Within PET-OMAD-S (machine-learned potential), Cs3K2AgSb2 (cesium potassium silver antimonide) (R-3m, rhombohedral) (-4.5% (0001) biaxial strain) is found to have a strain energy of 21.37 meV/atom and an average in-plane normal stress (+ tensile, − compressive) of -2.097 GPa.
Within SCAN, Rb2CaZnF6 (Fm-3m) (remark: doubtful: it includes the strain energy of another functional's geometry) is found to have a formation energy per atom of -3.29 eV/atom.